First-principles data

## SrPb3O4 (I4mm)
SCAN results
remark: doubtful: it includes the strain energy of another functional's geometry
energy of mixing ΔE_mix (reference states: PbO and SrO, both in space group P4/nmm): 4.880 meV per atom

## Sr3PbO4 (I4mm)
RPA@r2SCAN results
remark: doubtful: the cell and its end members may not have kept one structure
energy of mixing ΔE_mix (reference states: PbO and SrO, both in space group P4/nmm): -9.977 meV per atom